DFT results

crystal, space group, case, functional, result
CaMoO4 (calcium molybdate), "I41/amd, no. 141", "(100) facet, terminated by O over CaMoO2", r²SCAN, computed forbidden gap width at the crystal surface 3.94 eV
Fe3PdN, Pm-3m, "(110) surface, ending in 2 Fe over FePdN", r²SCAN, vacuum work function 3.94 eV